{"compound": "YHg", "space_group": "Pm-3m, no. 221", "method": "RPBE", "average DOS within approximately ±0.2 eV of the Fermi level [states/eV per atom]": 1.036, "average vF [10⁵ m/s]": 3.632}
{"compound": "NbWS3Se", "space_group": "P3m1, no. 156", "system": "uniaxial [11-20] strain of +2%", "method": "PBE+D3(BJ)", "average DOS within approximately ±0.2 eV of the Fermi level [states/eV per atom]": 0.456, "strain-induced change in total energy [meV atom⁻¹]": 4.059, "axial stress under uniaxial loading (tensile positive) [GPa]": 3.396}
{"compound": "KCaWNbO6", "space_group": "F-43m", "system": "at 10 GPa", "method": "r2SCAN meta-GGA", "average DOS within approximately ±0.2 eV of the Fermi level [states/eV per atom]": 0.221}
{"compound": "Ti2WGe6", "space_group": "C222, no. 21", "system": "(001) in-plane biaxial strain of -1.5%", "method": "r2SCAN meta-GGA", "average DOS within approximately ±0.2 eV of the Fermi level [states/eV per atom]": 0.294, "strain-induced change in total energy [meV atom⁻¹]": 7.812, "mean biaxial stress (tension positive) [GPa]": -5.463}
{"compound": "HfTe2", "space_group": "P-3m1, no. 164", "method": "r²SCAN+rVV10", "average DOS within approximately ±0.2 eV of the Fermi level [states/eV per atom]": 0.151, "average vF [10⁵ m/s]": 3.794}
{"compound": "CsCl-type MnRh", "method": "DFT-LDA", "average DOS within approximately ±0.2 eV of the Fermi level [states/eV per atom]": 0.789, "average vF [10⁵ m/s]": 4.330, "spin polarization P close to the Fermi level [%]": 64.76, "maximum atom-resolved spin moment [μB]": 3.195, "expt.": "MnRh (tetragonal CuAu (L1_0) type, P4/mmm): ordered moment 2.3 μB (for Mn, 77 K, neutron diffraction)"}
{"compound": "TaSiC2", "space_group": "P3m1", "system": "-2.4% uniaxial strain along [0001]", "method": "GGA-PBE", "average DOS within approximately ±0.2 eV of the Fermi level [states/eV per atom]": 0.236}
{"compound": "W", "method": "DFT-LDA", "average DOS within approximately ±0.2 eV of the Fermi level [states/eV per atom]": 0.464, "average vF [10⁵ m/s]": 8.418, "isotropic shear modulus μ (Hill approximation) [GPa]": 159.4, "Hill-averaged Young's modulus [GPa]": 413.3, "C11 [GPa]": 566.4, "C12 [GPa]": 223.1, "expt.": "shear modulus 152 GPa (single crystal, same in all directions), Young's modulus 407 GPa (wire), C11 522 GPa, C12 198 GPa (cubic, single crystal, 293 K)"}
{"compound": "ZrTaWN3", "space_group": "P3m1, no. 156", "system": "pressure: 10 GPa", "method": "GGA-PBEsol", "average DOS within approximately ±0.2 eV of the Fermi level [states/eV per atom]": 0.416}
{"compound": "TiCoNiSi6", "space_group": "P3m1", "system": "+3% shear strain between [0001] and [11-20]", "method": "GGA-PBEsol", "average DOS within approximately ±0.2 eV of the Fermi level [states/eV per atom]": 0.254, "strain-induced change in total energy [meV atom⁻¹]": 4.140, "shear stress τ [GPa]": 3.204}
{"compound": "PdSe", "space_group": "F-43m, no. 216", "method": "GGA-PBE", "average DOS within approximately ±0.2 eV of the Fermi level [states/eV per atom]": 0.939, "average vF [10⁵ m/s]": 6.011, "structural energy difference relative to the P42/m form [meV atom⁻¹]": 219.2}
{"compound": "Ge2Ga2Te5", "space_group": "P-3m1, no. 164", "system": "with the lattice vectors of Ge2Sc2Te5", "method": "DFT-LDA", "average DOS within approximately ±0.2 eV of the Fermi level [states/eV per atom]": 0.437}
{"compound": "KLaRu2O6", "space_group": "Imm2, no. 44", "method": "optB88-vdW", "average DOS within approximately ±0.2 eV of the Fermi level [states/eV per atom]": 0.531, "spin polarization P close to the Fermi level [%]": -14.32, "maximum atom-resolved spin moment [μB]": 1.168}
{"compound": "HfNb", "space_group": "Pm-3m, no. 221", "method": "GGA-PBE", "average DOS within approximately ±0.2 eV of the Fermi level [states/eV per atom]": 1.981, "average vF [10⁵ m/s]": 4.122, "energy per atom referenced to the CuPt-type structure [meV atom⁻¹]": -86.15}
{"compound": "TaTiRu2", "space_group": "P4/mmm", "system": "+3% shear strain between [110] and [001]", "method": "r2SCAN meta-GGA", "remark": "doubtful", "average DOS within approximately ±0.2 eV of the Fermi level [states/eV per atom]": 0.792}
{"compound": "PtNiAl2", "space_group": "Pmn21, no. 31", "method": "GGA-PBE", "average DOS within approximately ±0.2 eV of the Fermi level [states/eV per atom]": 0.354}
{"compound": "SiGe", "space_group": "R-3m, no. 166", "system": "with the lattice vectors of SiSn", "method": "GGA-PBE", "remark": "doubtful", "average DOS within approximately ±0.2 eV of the Fermi level [states/eV per atom]": 0.032}
{"compound": "Ta4ReS10", "system": "atomically thin sheet", "method": "GGA-PBE", "average DOS within approximately ±0.2 eV of the Fermi level [states/eV per atom]": 0.485}
{"compound": "Ti6GaPb", "space_group": "P-6m2, no. 187", "method": "GGA-PBEsol", "remark": "doubtful", "average DOS within approximately ±0.2 eV of the Fermi level [states/eV per atom]": 0.881}
{"compound": "TaCrN2", "space_group": "P3m1, no. 156", "method": "GGA-PBE", "average DOS within approximately ±0.2 eV of the Fermi level [states/eV per atom]": 0.471, "average vF [10⁵ m/s]": 3.655, "spin polarization P close to the Fermi level [%]": -0.73}
{"compound": "PdNiSi2", "space_group": "Pmn21, no. 31", "method": "GGA-PBEsol", "average DOS within approximately ±0.2 eV of the Fermi level [states/eV per atom]": 0.248}
{"compound": "CuRu", "space_group": "Pm-3m, no. 221", "method": "AM05", "average DOS within approximately ±0.2 eV of the Fermi level [states/eV per atom]": 1.180, "average vF [10⁵ m/s]": 3.950}
{"compound": "TiNb2N3", "space_group": "P-3m1", "method": "PW91", "average DOS within approximately ±0.2 eV of the Fermi level [states/eV per atom]": 0.448}
{"compound": "BaNi2P2", "space_group": "I4/mmm, no. 139", "system": "(001) in-plane biaxial strain of +1%", "method": "r2SCAN meta-GGA", "average DOS within approximately ±0.2 eV of the Fermi level [states/eV per atom]": 0.684}